Computed values

o-hafnium oxide [Pca21], Y_Hf–Sr_Hf pair, charge 0, spin 1/2, about C1 symmetry, nucleus: O with 2 Hf at 2.06 Å, 1 Y at 2.25 Å and 1 Sr at 2.86 Å, 2.61 Å from the atom with the most spin | DD-PBE0 on HSE06 geometries (remark: a lower, rearranged state exists; the electron may be partly the host's own) | isotropic ¹⁷O hyperfine constant A_iso -11.6 MHz | anisotropic part b of the ¹⁷O hyperfine interaction (A∥ = a_iso + 2b) -10.3 MHz | nuclear quadrupole coupling constant of ¹⁷O 0.98 MHz | atomic spin population (Voronoi partitioning) 0.059 electrons
α-alumina, Si_Al–Si_Al pair, charge -1, spin 1/2, about C3 symmetry, nucleus: O with 4 Al at 1.87 to 1.98 Å, 2.69 Å from the atom with the most spin, mean of 3 alike | DD-PBE0 on HSE06 geometries (remark: this charge is never the stable one) | isotropic ¹⁷O hyperfine constant A_iso -54.5 MHz | anisotropic part b of the ¹⁷O hyperfine interaction (A∥ = a_iso + 2b) -7.74 MHz | nuclear quadrupole coupling constant of ¹⁷O 2.28 MHz | atomic spin population (Voronoi partitioning) 0.063 electrons